crystal & space group & case & functional & remark & result & experiment \\
\hline
Al2 Co1 La1 Mg1 & P4/mmm & - & HSE06 & doubtful: the average over energy may be far from the value at the Fermi level itself, and can even change the other way & density of states within about 0.4 eV of the Fermi energy 0.275 states/eV per atom & - \\
Mg3Y3IrPt2 & P-62m & - & r2SCAN & - & length of lattice vector a 7.317 Å; lattice constant c 4.083 Å; density ρ 8.087 g/cm3; mean nearest-neighbor separation 2.820 Å; minimum nearest-neighbour distance 2.704 Å & - \\
GeSb$_2$Te$_4$ (GST124) & C2/m & - & r2SCAN+rVV10 & - & length of lattice vector a 7.385 Å; lattice parameter b 4.261 Å; lattice constant c 14.06 Å; density ρ 6.298 g/cm3; mean nearest-neighbor separation 2.987 Å; mean Sb–neighbor distance (6 nearest neighbors) 3.086 Å & GeSb2Te4 (stable, layered, R-3m): density = 6.467 g/cm³ (calculated from lattice parameters) \\
B2 ruthenium aluminide & Pm$\bar{3}$m & Li replacing Al (Li$_{Al}$), sublattice concentration 1/16 & HSE06 & - & density of states within about 0.4 eV of the Fermi energy 0.644 states/eV per atom & - \\
Al8 Co1 Ru7 & Cmmm & neutral Co antisite on the Al site (Co$_{Al}$) (next to 8 Ru), 32-atom supercell, referenced to the pure elements & r2SCAN+rVV10 & - & defect formation enthalpy ΔH$_f$ 1.85 eV & - \\
YAG garnet & - & Sc replacing Y (Sc$_{Y}$), sublattice concentration 1/12 & SevenNet-0 (machine-learned potential) & - & substitution energy E$_{sub}$ 0.63 eV & - \\
Al1 Mg7 & I4/mmm & neutral Mg interstitial (Mg$_{i}$), 40 atoms per supercell & TPSS & - & density of states within about 0.4 eV of the Fermi energy 0.416 states/eV per atom & - \\
Al1 Lu1 Pt1(0 0 1) & Pnma & film thickness 11.5 Å & HSE06 & - & E$_{vac}$ − E$_F$ 3.41 eV & - \\